Calculated properties

With r2SCAN+U, we obtain for FeInO3 (space group R-3) a d_NN(Fe–O) of 1.99 Å and a d_NN(In–O) of 2.11 Å.
Calculations on hexagonal SrCuSn (space group P-6m2) with DFT (r2SCAN) yield a d_NN(Cu–Sn) of 2.64 Å and a d_NN(Sr–Cu) of 3.42 Å.